formula & functional & work of separation [J/m²] & shortest distance across [Å] & contact potential [eV] \\
\hline
TmTl(111)/CoPt(101) & r²SCAN+rVV10 & 3.33 & 2.66 & -2.02 \\